Computed values

1. ordered TiTa$_{0.5}$Nb$_{0.5}$Ru$_{2}$ [P4/mmm]: PBE volume 15.3 Å3/atom
2. SbPt7 [Fm-3m]: PBEsol volume 15.6 Å3/atom